Mg4Pt3Al (P4/mmm) by DFT (r2SCAN) -> atomic volume 16.1 Å³ per atom
Dy2PrFe3Ga (Cmcm) by DFT-PBE -> atomic volume 20.0 Å³ per atom